DFT results

With r²SCAN, we obtain for NaLiCa2F6 (R3, No. 146) an E_f of -3.69 eV atom⁻¹.